Computed values

Compound; Space group; Functional; Result
BaZn13; Fm-3c; DFT-r2SCAN; "unscreened intraband plasma energy 3.56 eV; lowest plasmon energy 11.14 eV; plasmonic quality factor −ε1/ε2 at 633 nm 0.21; fraction of incident sunlight absorbed by an opaque specimen 32 %; daylight transmission at 10 nm thickness 11 %; mean ε2 over 800–2500 nm (interband only, no Drude term) 56"
SrSc4Zn5; #123; DFT-r2SCAN; "unscreened intraband plasma energy 3.67 eV; minimum Drude plasma frequency over polarization directions 1.71 eV; lowest plasmon energy 12.63 eV; plasmonic quality factor −ε1/ε2 at 633 nm 0.01; fraction of incident sunlight absorbed by an opaque specimen 46 %; daylight transmission at 10 nm thickness 29 %"
WPd4Au; #47; DFT-r2SCAN; "unscreened intraband plasma energy 5.16 eV; minimum Drude plasma frequency over polarization directions 3.91 eV; lowest plasmon energy 23.41 eV; plasmonic quality factor −ε1/ε2 at 633 nm 0.14; fraction of incident sunlight absorbed by an opaque specimen 34 %; daylight transmission at 10 nm thickness 14 %"
CaIrAs; #63; DFT-r2SCAN; "unscreened intraband plasma energy 3.27 eV; minimum Drude plasma frequency over polarization directions 2.19 eV; lowest plasmon energy 15.22 eV; plasmonic quality factor −ε1/ε2 at 633 nm 0.26; fraction of incident sunlight absorbed by an opaque specimen 49 %; daylight transmission at 10 nm thickness 35 %"
Mg4Ga5Al2; P2/m; DFT-r2SCAN; "unscreened intraband plasma energy 7.94 eV; minimum Drude plasma frequency over polarization directions 7.43 eV; lowest plasmon energy 13.65 eV; plasmonic quality factor −ε1/ε2 at 633 nm 1.9; fraction of incident sunlight absorbed by an opaque specimen 14 %; daylight transmission at 10 nm thickness 15 %"
SrMgCu2Ge2; #164; DFT-r2SCAN; "unscreened intraband plasma energy 4.72 eV; minimum Drude plasma frequency over polarization directions 4.05 eV; lowest plasmon energy 1.90 eV; photon-energy span of the clear window above the plasmon 0.00 eV; fraction of incident sunlight absorbed by an opaque specimen 48 %; daylight transmission at 10 nm thickness 46 %"
Ca2Y; #164; DFT-r2SCAN; "unscreened intraband plasma energy 2.19 eV; lowest plasmon energy 4.30 eV; photon-energy span of the clear window above the plasmon 0.00 eV; plasmonic quality factor −ε1/ε2 at 633 nm 0.76; fraction of incident sunlight absorbed by an opaque specimen 39 %; daylight transmission at 10 nm thickness 48 %"
Hf4In2CP; #164; DFT-r2SCAN; "unscreened intraband plasma energy 3.34 eV; minimum Drude plasma frequency over polarization directions 2.39 eV; lowest plasmon energy 15.94 eV; fraction of incident sunlight absorbed by an opaque specimen 47 %; daylight transmission at 10 nm thickness 25 %; hyperbolic spectral bandwidth Δ(ħω) 0.00 eV"
Sr2CuAu6Si; #166; DFT-r2SCAN; "unscreened intraband plasma energy 4.92 eV; minimum Drude plasma frequency over polarization directions 3.77 eV; lowest plasmon energy 9.60 eV; plasmonic quality factor −ε1/ε2 at 633 nm 0.60; fraction of incident sunlight absorbed by an opaque specimen 38 %; daylight transmission at 10 nm thickness 36 %"
Pt2Au; P-3m1; DFT-r2SCAN; "unscreened intraband plasma energy 7.08 eV; minimum Drude plasma frequency over polarization directions 6.32 eV; plasmonic quality factor −ε1/ε2 at 633 nm 0.87; fraction of incident sunlight absorbed by an opaque specimen 25 %; daylight transmission at 10 nm thickness 22 %; hyperbolic spectral bandwidth Δ(ħω) 0.00 eV"
BaAg2Zn3; C2/m; DFT-r2SCAN; "unscreened intraband plasma energy 4.24 eV; minimum Drude plasma frequency over polarization directions 2.20 eV; lowest plasmon energy 8.23 eV; plasmonic quality factor −ε1/ε2 at 633 nm 0.92; fraction of incident sunlight absorbed by an opaque specimen 29 %; daylight transmission at 10 nm thickness 34 %"
Sc3Hf4ZrN8; R-3m; DFT-r2SCAN; "unscreened intraband plasma energy 6.71 eV; minimum Drude plasma frequency over polarization directions 6.59 eV; lowest plasmon energy 2.73 eV; photon-energy span of the clear window above the plasmon 0.26 eV; plasmonic quality factor −ε1/ε2 at 633 nm 8.1; fraction of incident sunlight absorbed by an opaque specimen 19 %"
Y2Pt3AgGe4; #115; DFT-r2SCAN; "unscreened intraband plasma energy 5.15 eV; minimum Drude plasma frequency over polarization directions 4.35 eV; lowest plasmon energy 15.45 eV; plasmonic quality factor −ε1/ε2 at 633 nm 0.30; fraction of incident sunlight absorbed by an opaque specimen 42 %; daylight transmission at 10 nm thickness 39 %"
LaY2Al3; #123; DFT-r2SCAN; "unscreened intraband plasma energy 3.17 eV; minimum Drude plasma frequency over polarization directions 2.40 eV; lowest plasmon energy 12.91 eV; plasmonic quality factor −ε1/ε2 at 633 nm 0.12; fraction of incident sunlight absorbed by an opaque specimen 40 %; daylight transmission at 10 nm thickness 17 %"
Ba2Ag3SnBi4; #115; r²SCAN+rVV10; "unscreened intraband plasma energy 3.98 eV; minimum Drude plasma frequency over polarization directions 0.84 eV; lowest plasmon energy 10.60 eV; fraction of incident sunlight absorbed by an opaque specimen 46 %; daylight transmission at 10 nm thickness 24 %; hyperbolic spectral bandwidth Δ(ħω) 0.49 eV"
Ag2Au9In; P4/mmm; DFT-r2SCAN; "unscreened intraband plasma energy 7.67 eV; minimum Drude plasma frequency over polarization directions 7.60 eV; plasmonic quality factor −ε1/ε2 at 633 nm 3.8; fraction of incident sunlight absorbed by an opaque specimen 20 %; daylight transmission at 10 nm thickness 54 %; hyperbolic spectral bandwidth Δ(ħω) 0.00 eV"